- orthorhombic NbTiSi2 in Pmmm, No. 47: PET-OMat-S (machine-learned potential) compression modulus 148 GPa
- tetragonal TaP4 in P4/mmm, No. 123: PBE compression modulus 123 GPa
- monoclinic Ta2Br in C2/m, No. 12: SevenNet-l3i5 (machine-learned potential) compression modulus 142 GPa
- FePt2Ni9 in Cmmm: EAM (force field) compression modulus 196 GPa
- CsCl-type ruthenium monosilicide in Pm-3m, No. 221, with the lattice vectors of RuAl: PBEsol compression modulus 200 GPa
- rock-salt tantalum(IV) carbide: PBE compression modulus 328 GPa; vs observed: bulk modulus = 330 GPa
- La4Se3S in Pm-3m, on the lattice of Lu4Se3S: r2SCAN compression modulus 211 GPa
- orthorhombic PdNiGe2 in Pmn2_1, No. 31: PET-OMat-S (machine-learned potential) compression modulus 122 GPa